Crystal & System & Theory & Remark & Energy of the initial state relative to the neutral dangling bond alone and NH3 in the gas [eV] \\
\hline
a Ga dangling bond (backed by two As and one O) near the interface of Al2O3 on cation-terminated In0.5Ga0.5As(001) & 0.5 Å into the In0.5Ga0.5As from interface 2, the lower cation-terminated (001) face of In0.5Ga0.5As against Al2O3, total charge 0, reaction: Ga• + NH3 → Ga-NH2 + H & RPBE & one path at one site in one model; the released atom ends up bonded, not free; not checked against measurements & 0.01 \\
C dangling bond on a top-layer C_Si antisite back-bonded to three C atoms near the polar-face SiO$_{2}$/4H-SiC interface (model 4) & 0.9 Å into the 4H-SiC from interface 1, the Si face, (0001), of 4H-SiC against SiO2, total charge 0, reaction: among the atoms of C• + NH3, a step that breaks Si-N and forms C-N & LC-ωPBE & one path at one site in one model; not checked against measurements & 0.41 \\